First-principles data

Within r2SCAN+SOC, a Li atom occupying a Pd lattice site (LiPd) in Ca2PtPd (Fm-3m) (substituted fraction x = 1/8) is found to have an average DOS within approximately ±0.4 eV of the Fermi level of 0.277 states/eV per atom.

La4CoBi2 (Cmmm) was studied in HISS+SOC, where its average DOS within approximately ±0.4 eV of the Fermi level equals 0.525 states/eV per atom.